DFT results

* decomposition of surface-bound MoCl5 to surface-bound MoCl4 and Cl on Mo(110) with 3.6 coadsorbed C2H5 per nm², A = 1.12 nm²: rev-vdW-DF2 (remark: this method missed its lab check on clean surfaces' barriers; the clean surface's value is doubtful; only an estimate, as no saddle converged; further bonds break past the saddle) transition-state destabilisation relative to the clean surface, both energies referenced to the gas (positive = less stable) 0.77 eV